Relaxed structures from a DFT study of Mn on In's site at the P core of the Lomer edge dislocation in InP (F-43m)

They can include metastable forms and reference structures, such as a clean host or a free molecule. Learned potentials proposed many of the starting structures, and made any amorphous part.

The defect in the dipole's cell (In279MnP280, charge +2, net moment 2 μB), relaxed in r2SCAN:
560
Lattice="20.6708 -20.9767 -2.0937 20.6722 20.9767 2.0832 0 0 16.707" pbc="T T T"
In 20.701 -18.759 -0.005
P 22.859 -17.253 -0.005
P 18.724 -17.212 -0.004
In 21.255 -12.774 -0.007
In 25.395 -12.8 -0.009
In 17.202 -12.66 -0.007
In 13.106 -12.487 -0.022
P 23.341 -11.263 -0.008
P 27.55 -11.341 -0.008
P 19.27 -11.205 -0.007
P 11.022 -11.096 -0.002
P 15.209 -11.13 -0.015
In 8.928 -6.954 0
In 13.117 -6.955 -0.003
In 17.19 -6.835 -0.005
In 21.205 -6.74 -0.006
In 25.361 -6.73 -0.008
In 29.585 -6.645 -0.008
In 33.806 -6.646 -0.009
P 11.023 -5.605 -0.002
P 6.944 -5.425 -0.001
P 15.102 -5.428 -0.004
P 19.12 -5.227 -0.005
P 23.235 -5.221 -0.007
P 27.417 -5.169 -0.01
P 35.976 -5.174 -0.009
P 31.696 -5.058 -0.009
In 9.659 -1.172 -0.003
In 12.391 -1.172 -0.003
In 1.56 -0.756 -0.002
In 5.713 -0.829 -0.002
In 16.338 -0.83 -0.005
In 20.492 -0.757 -0.008
In 24.708 -0.722 -0.013
In 34.416 -0.655 -0.005
In 38.693 -0.729 -0.013
In 29.012 -0.621 -0.001
P 9.106 -2.612 2.038
P 12.945 -2.614 2.037
P 20.236 -20.204 2.083
In 23.123 -15.776 2.082
In 19.002 -15.746 2.083
P 25.281 -14.308 2.082
P 21.107 -14.247 2.083
P 17.114 -14.088 2.084
In 19.294 -9.757 2.081
In 23.364 -9.759 2.081
In 27.548 -9.789 2.08
In 11.024 -9.704 2.089
In 15.218 -9.729 2.077
P 8.917 -8.343 2.09
P 13.13 -8.343 2.089
P 17.256 -8.263 2.079
P 25.448 -8.251 2.08
P 21.309 -8.22 2.081
P 29.621 -8.201 2.08
In 11.025 -4.202 2.069
In 7.041 -4.015 2.092
In 15.009 -4.018 2.089
In 18.905 -3.766 2.084
In 23.024 -3.732 2.08
In 27.27 -3.655 2.077
In 36.127 -3.663 2.081
In 31.696 -3.511 2.082
P 5.261 -2.263 2.088
P 16.789 -2.265 2.086
P 20.88 -2.215 2.082
P 25.052 -2.198 2.077
P 38.342 -2.202 2.077
P 29.374 -2.113 2.079
P 34.025 -2.121 2.083
In 8.527 2.035 2.079
In 13.521 2.034 2.078
In 4.215 2.198 2.084
In 17.834 2.196 2.082
In 22.017 2.217 2.086
In 37.279 2.247 2.08
In 26.114 2.253 2.083
In 29.914 2.732 2.058
In 33.462 2.753 2.078
P 11.024 3.235 2.081
P 6.471 3.615 2.091
P 15.577 3.614 2.089
P 19.859 3.722 2.084
P 23.992 3.766 2.084
P 27.819 4.072 2.075
P 35.571 4.065 2.081
P 31.681 4.462 2.079
In 8.945 8.028 2.085
In 13.104 8.027 2.084
In 17.324 8.175 2.081
In 21.462 8.201 2.081
In 25.51 8.322 2.083
In 29.582 8.535 2.094
P 11.024 9.616 2.085
P 15.169 9.634 2.084
P 19.376 9.712 2.082
P 23.441 9.776 2.081
P 27.479 9.879 2.085
In 17.362 14.244 2.084
In 21.514 14.239 2.083
In 25.525 14.151 2.083
P 19.484 15.757 2.083
P 23.594 15.758 2.083
In 20.704 -18.759 4.172
P 22.862 -17.253 4.171
P 18.728 -17.21 4.171
In 21.261 -12.771 4.171
In 25.398 -12.798 4.171
In 17.212 -12.659 4.173
In 13.128 -12.463 4.174
P 23.346 -11.26 4.171
P 27.552 -11.34 4.17
P 19.277 -11.2 4.173
P 11.021 -11.105 4.174
P 15.231 -11.117 4.173
In 8.943 -6.94 4.174
In 13.107 -6.942 4.173
In 17.189 -6.848 4.172
In 21.205 -6.742 4.17
In 25.359 -6.731 4.168
In 29.583 -6.647 4.169
In 33.807 -6.649 4.168
P 11.025 -5.567 4.174
P 6.941 -5.432 4.174
P 15.107 -5.434 4.173
P 19.117 -5.233 4.171
P 23.235 -5.221 4.169
P 27.415 -5.17 4.166
P 35.976 -5.175 4.169
P 31.696 -5.062 4.169
In 9.539 -1.357 4.175
In 12.51 -1.359 4.173
In 1.571 -0.76 4.176
In 5.727 -0.828 4.175
In 16.321 -0.831 4.173
In 20.475 -0.764 4.171
In 24.69 -0.733 4.169
In 28.975 -0.651 4.17
In 38.702 -0.734 4.167
In 34.417 -0.649 4.168
P 7.996 0.618 4.175
P 14.052 0.617 4.173
P 3.766 0.754 4.176
P 18.282 0.751 4.173
P 22.481 0.769 4.172
P 26.703 0.828 4.171
P 36.688 0.827 4.168
P 30.574 1.376 4.167
P 32.807 1.374 4.168
In 11.024 4.835 4.174
In 6.659 5.12 4.175
In 15.388 5.118 4.173
In 19.595 5.199 4.172
In 23.714 5.231 4.171
In 27.697 5.499 4.166
In 35.687 5.499 4.168
In 31.687 5.814 4.166
P 8.921 6.459 4.174
P 13.126 6.458 4.173
P 17.436 6.667 4.173
P 21.609 6.73 4.172
P 25.599 6.891 4.17
P 29.587 7.132 4.171
P 33.792 7.126 4.166
In 11.024 11.181 4.173
In 15.171 11.186 4.172
In 19.354 11.216 4.171
In 23.421 11.223 4.169
In 27.485 11.271 4.176
P 17.271 12.723 4.172
P 25.447 12.731 4.17
P 13.098 12.775 4.173
P 21.406 12.759 4.17
In 19.699 17.243 4.171
In 23.814 17.219 4.171
P 21.839 18.766 4.17
P 20.229 -20.203 6.259
In 23.123 -15.777 6.259
In 19.002 -15.747 6.261
P 25.284 -14.312 6.259
P 21.107 -14.247 6.259
P 17.115 -14.088 6.262
In 19.294 -9.756 6.263
In 23.363 -9.757 6.26
In 27.547 -9.789 6.259
In 11.025 -9.703 6.259
In 15.218 -9.728 6.268
P 8.917 -8.342 6.258
P 13.13 -8.342 6.258
P 17.257 -8.262 6.266
P 21.309 -8.218 6.261
P 25.448 -8.25 6.259
P 29.62 -8.201 6.258
In 11.024 -4.202 6.279
In 7.04 -4.016 6.257
In 15.007 -4.019 6.256
In 18.902 -3.768 6.258
In 23.018 -3.737 6.259
In 27.264 -3.662 6.258
In 36.126 -3.662 6.256
In 31.695 -3.512 6.257
P 9.104 -2.614 6.31
P 12.943 -2.615 6.309
P 5.26 -2.263 6.261
P 16.787 -2.267 6.259
P 20.875 -2.219 6.259
P 25.046 -2.205 6.259
P 38.344 -2.205 6.255
P 29.366 -2.12 6.258
P 34.024 -2.117 6.256
In 8.528 2.035 6.271
In 13.52 2.034 6.269
In 4.217 2.198 6.267
In 17.83 2.196 6.264
In 22.013 2.216 6.26
In 26.106 2.248 6.259
In 37.283 2.249 6.255
In 29.914 2.753 6.257
In 33.466 2.753 6.257
P 11.024 3.235 6.266
P 6.473 3.616 6.259
P 15.574 3.614 6.258
P 19.855 3.722 6.26
P 23.987 3.766 6.259
P 27.81 4.071 6.258
P 35.573 4.067 6.256
P 31.69 4.467 6.257
In 8.945 8.029 6.263
In 13.102 8.028 6.262
In 17.32 8.177 6.262
In 21.456 8.206 6.26
In 25.503 8.32 6.259
In 29.581 8.52 6.258
P 11.024 9.617 6.263
P 15.166 9.636 6.261
P 19.371 9.715 6.261
P 23.437 9.779 6.259
P 27.479 9.868 6.258
In 25.52 14.149 6.258
In 17.362 14.242 6.261
In 21.513 14.237 6.259
P 19.483 15.756 6.259
P 23.592 15.757 6.259
In 20.701 -18.759 8.347
P 22.859 -17.253 8.348
P 18.724 -17.212 8.348
In 21.255 -12.773 8.349
In 25.395 -12.799 8.347
P 23.341 -11.262 8.348
P 27.55 -11.341 8.347
P 11.022 -11.096 8.35
In 8.928 -6.953 8.35
In 21.204 -6.739 8.35
In 25.359 -6.73 8.349
In 29.583 -6.646 8.346
In 33.807 -6.648 8.345
P 27.415 -5.17 8.35
P 35.976 -5.174 8.344
P 31.696 -5.061 8.345
In 16.333 -0.833 8.35
In 20.483 -0.763 8.348
In 24.694 -0.733 8.349
In 28.976 -0.651 8.346
In 38.699 -0.734 8.344
In 34.416 -0.649 8.345
P 18.295 0.747 8.348
P 22.487 0.77 8.347
P 26.705 0.829 8.347
P 36.686 0.827 8.342
P 30.574 1.376 8.347
P 32.807 1.374 8.346
In 19.594 5.198 8.349
In 23.713 5.23 8.348
In 35.687 5.499 8.345
In 31.687 5.814 8.348
P 17.433 6.663 8.349
P 21.609 6.729 8.348
P 25.599 6.891 8.347
P 29.587 7.132 8.345
P 33.792 7.125 8.348
In 23.421 11.224 8.349
In 27.485 11.272 8.341
P 25.447 12.732 8.347
P 21.406 12.761 8.349
In 19.701 17.24 8.348
In 23.814 17.217 8.347
P 21.839 18.765 8.348
In 17.202 -12.66 8.351
In 13.105 -12.487 8.369
P 19.27 -11.204 8.35
P 15.209 -11.13 8.361
In 13.117 -6.954 8.35
In 17.189 -6.835 8.35
P 11.023 -5.604 8.351
P 6.944 -5.425 8.351
P 15.102 -5.427 8.351
P 19.12 -5.226 8.35
P 23.235 -5.219 8.35
In 9.659 -1.173 8.35
In 12.39 -1.174 8.351
In 1.563 -0.758 8.353
In 5.715 -0.83 8.352
P 7.93 0.635 8.351
P 14.118 0.634 8.35
P 3.752 0.75 8.353
In 11.024 4.841 8.351
In 6.662 5.112 8.352
In 15.385 5.111 8.35
In 27.697 5.499 8.35
P 8.92 6.46 8.351
P 13.128 6.459 8.351
In 11.024 11.181 8.351
In 15.171 11.186 8.351
In 19.355 11.216 8.351
P 17.271 12.723 8.35
P 13.098 12.774 8.351
P 20.23 -20.203 10.435
In 23.113 -15.778 10.438
In 18.986 -15.749 10.438
P 21.095 -14.251 10.438
P 25.275 -14.31 10.436
P 17.095 -14.092 10.439
In 19.294 -9.756 10.437
In 23.364 -9.759 10.436
In 27.547 -9.789 10.435
In 11.02 -9.7 10.438
In 15.221 -9.719 10.441
P 8.914 -8.339 10.443
P 13.128 -8.341 10.443
P 17.26 -8.257 10.438
P 25.448 -8.251 10.436
P 21.309 -8.219 10.437
P 29.621 -8.201 10.435
In 11.024 -4.201 10.422
In 7.04 -4.016 10.445
In 15.009 -4.017 10.444
In 18.906 -3.763 10.439
In 23.024 -3.732 10.439
In 27.27 -3.655 10.439
In 36.127 -3.663 10.432
In 31.696 -3.511 10.433
P 9.105 -2.612 10.392
P 12.944 -2.614 10.392
P 5.26 -2.263 10.443
P 16.789 -2.265 10.441
P 20.881 -2.213 10.44
P 25.052 -2.198 10.441
P 38.342 -2.202 10.434
P 29.374 -2.113 10.436
P 34.025 -2.121 10.43
In 8.527 2.035 10.432
In 13.521 2.034 10.431
In 4.215 2.198 10.438
In 17.834 2.196 10.433
In 22.017 2.217 10.433
In 37.279 2.247 10.43
In 26.113 2.253 10.434
In 33.462 2.753 10.436
P 11.024 3.235 10.436
P 6.472 3.615 10.444
P 15.577 3.614 10.442
P 19.859 3.722 10.437
P 23.992 3.766 10.436
P 27.819 4.072 10.44
P 35.57 4.065 10.432
P 31.681 4.462 10.435
In 8.944 8.028 10.441
In 13.104 8.027 10.44
In 17.324 8.174 10.439
In 21.462 8.201 10.439
In 25.51 8.322 10.434
In 29.582 8.535 10.421
P 11.024 9.616 10.44
P 15.169 9.634 10.44
P 19.376 9.712 10.439
P 23.441 9.777 10.437
P 27.479 9.88 10.431
In 17.362 14.243 10.438
In 21.514 14.239 10.437
In 25.525 14.151 10.435
P 19.484 15.757 10.438
P 23.594 15.758 10.436
In 29.914 2.732 10.457
In 20.666 -18.755 12.525
P 22.837 -17.256 12.524
P 18.675 -17.212 12.525
In 21.255 -12.773 12.525
In 25.395 -12.8 12.525
In 17.205 -12.662 12.526
In 13.116 -12.464 12.527
P 23.341 -11.263 12.524
P 27.55 -11.342 12.523
P 19.271 -11.203 12.526
P 11.019 -11.094 12.527
P 15.222 -11.122 12.527
In 8.941 -6.939 12.528
In 13.104 -6.94 12.527
In 17.192 -6.838 12.526
In 21.206 -6.741 12.525
In 25.361 -6.73 12.525
In 29.585 -6.645 12.523
In 33.806 -6.646 12.522
P 11.022 -5.565 12.528
P 6.94 -5.431 12.528
P 15.105 -5.433 12.527
P 19.122 -5.228 12.526
P 23.236 -5.221 12.525
P 27.417 -5.17 12.526
P 35.976 -5.174 12.521
P 31.696 -5.058 12.523
In 9.539 -1.356 12.529
In 12.511 -1.357 12.528
In 1.568 -0.757 12.531
In 5.725 -0.827 12.529
In 16.326 -0.828 12.528
In 20.485 -0.758 12.529
In 24.705 -0.722 12.531
In 34.416 -0.655 12.519
In 38.697 -0.729 12.523
In 29.011 -0.621 12.517
P 7.995 0.619 12.528
P 14.056 0.617 12.526
P 3.763 0.754 12.529
P 18.29 0.752 12.524
P 22.496 0.772 12.521
P 26.725 0.83 12.518
P 36.678 0.827 12.518
P 32.794 1.354 12.508
In 11.025 4.835 12.529
In 6.656 5.119 12.529
In 15.395 5.116 12.529
In 19.609 5.194 12.53
In 23.734 5.226 12.528
In 27.706 5.503 12.532
In 35.67 5.49 12.523
In 31.632 5.78 12.542
P 8.92 6.457 12.528
P 13.131 6.456 12.528
P 17.447 6.663 12.528
P 21.624 6.724 12.528
P 25.609 6.895 12.525
P 33.748 7.088 12.546
P 29.577 7.159 12.513
In 11.024 11.181 12.528
In 15.171 11.186 12.527
In 19.355 11.216 12.526
In 23.42 11.225 12.523
In 27.485 11.271 12.524
P 17.271 12.723 12.526
P 25.447 12.732 12.522
P 13.098 12.775 12.528
P 21.405 12.761 12.525
In 19.699 17.243 12.527
In 23.814 17.218 12.526
P 21.839 18.766 12.526
P 30.573 1.428 12.582
P 20.223 -20.203 14.615
In 23.114 -15.779 14.611
In 18.987 -15.75 14.612
P 21.095 -14.251 14.612
P 25.278 -14.314 14.611
P 17.096 -14.093 14.613
In 19.294 -9.756 14.614
In 23.363 -9.759 14.612
In 27.548 -9.789 14.611
In 11.02 -9.7 14.617
In 15.221 -9.719 14.612
P 8.914 -8.339 14.613
P 13.128 -8.341 14.612
P 17.26 -8.258 14.615
P 25.448 -8.252 14.612
P 21.309 -8.219 14.613
P 29.621 -8.201 14.611
In 11.023 -4.202 14.633
In 7.04 -4.016 14.612
In 15.008 -4.017 14.61
In 18.906 -3.764 14.613
In 23.025 -3.734 14.613
In 36.124 -3.662 14.61
In 27.279 -3.65 14.611
In 31.688 -3.504 14.611
P 5.26 -2.263 14.615
P 16.789 -2.266 14.613
P 20.882 -2.216 14.614
P 25.054 -2.202 14.612
P 38.342 -2.204 14.609
P 29.374 -2.102 14.611
P 34.024 -2.119 14.61
In 8.524 2.036 14.624
In 13.536 2.035 14.623
In 4.2 2.2 14.621
In 17.87 2.199 14.617
In 22.102 2.222 14.614
In 26.286 2.284 14.612
In 37.206 2.264 14.609
Mn 29.901 2.639 14.611
In 33.349 2.722 14.611
P 11.028 3.234 14.62
P 6.464 3.614 14.613
P 15.599 3.611 14.611
P 19.913 3.716 14.614
P 24.109 3.767 14.613
P 28.076 4.098 14.611
P 35.459 4.067 14.61
P 31.434 4.36 14.611
In 8.944 8.028 14.616
In 13.104 8.027 14.615
In 17.324 8.175 14.615
In 21.461 8.203 14.614
In 25.504 8.324 14.612
In 29.579 8.532 14.611
P 11.024 9.616 14.616
P 15.169 9.634 14.615
P 19.376 9.713 14.615
P 23.439 9.781 14.613
P 27.476 9.877 14.612
In 25.521 14.147 14.612
In 17.361 14.243 14.615
In 21.513 14.238 14.613
P 19.483 15.757 14.614
P 23.593 15.756 14.613
P 9.104 -2.612 14.664
P 12.944 -2.614 14.664
P 30.573 1.428 16.64
P 7.929 0.636 16.705
P 14.122 0.634 16.705
P 18.303 0.748 16.704
P 3.749 0.75 16.707
P 22.502 0.772 16.706
P 26.727 0.831 16.707
P 36.676 0.827 16.7
P 32.794 1.355 16.713
In 11.025 4.841 16.703
In 6.658 5.112 16.704
In 15.393 5.109 16.701
In 19.609 5.194 16.698
In 23.734 5.226 16.699
In 27.707 5.503 16.69
In 35.671 5.49 16.696
In 31.633 5.78 16.679
P 8.919 6.458 16.704
P 13.132 6.456 16.703
P 17.444 6.659 16.701
P 21.624 6.723 16.699
P 25.609 6.894 16.699
P 33.749 7.089 16.674
P 29.577 7.159 16.709
In 11.024 11.181 16.704
In 15.171 11.186 16.703
In 19.355 11.217 16.702
In 23.421 11.225 16.702
In 27.485 11.271 16.7
P 17.271 12.723 16.703
P 25.448 12.732 16.702
P 13.098 12.775 16.704
P 21.406 12.761 16.702
In 19.699 17.242 16.702
In 23.813 17.218 16.701
P 21.838 18.765 16.701
